First-principles data

We ran rev-vdW-DF2 on the band of the symmetric C-H stretch of CH3 bonded to Si (3 modes per cell) at the reacting site before the step O-SiMe3* + AlMe3 → O-AlMe2* + SiMe4 (earlier: SiMe3(NMe2) binds at O-H and loses NMe2 as HNMe2) on hydroxylated α-cristobalite SiO2(101) (single silanols, 4.9 OH/nm²) (cell covering 1.6 square nanometres) and found that its mean bond length ⟨r⟩ of the stretching bonds is 1.103 Å.